compound, space group, method, "volume in a learned potential, at its own relaxed structure [Å³ per atom]", "formation energy in a learned potential, at its own relaxed structures [eV per atom]", "energy above rivals in a learned potential, at its own relaxed structures [meV per atom]"
YRh4Al4, I4/mmm, "the learned potential PET-MAD, at its own relaxed structure and not DFT's", 15.92, -1.030, 68
Co2Ac4O9, C222, "the learned potential PET-OMATPES, at its own relaxed structure and not DFT's", 13.81, -2.796, 92